DFT results

band alignment (HSE06, as a correction to r²SCAN+rVV10) run on C2N2 (Pa-3), (001) slab, atoms: as cut, against: Si finished: CBO with respect to Si (HSE06) = 0.62 eV, HSE06 hole injection barrier from silicon = 4.61 eV, minimum band offset relative to silicon (HSE06) = 0.62 eV